Computed values

[r²SCAN shifted to the HSE06 gap] CuTaO3 (space group C2/m, #12): direct optical absorption onset E_onset at 10 μm⁻¹ = 3.50 eV
[r²SCAN shifted to the HSE06 gap+SOC] Na2UN3 (space group C2/m): direct optical absorption onset E_onset at 10 μm⁻¹ = 1.07 eV, absorption coefficient at 589 nm from direct transitions = 15 per μm
[r²SCAN shifted to the HSE06 gap] copper(II) metavanadate (CuV2O6) (space group C2/c, #15): direct optical absorption onset E_onset at 10 μm⁻¹ = 4.46 eV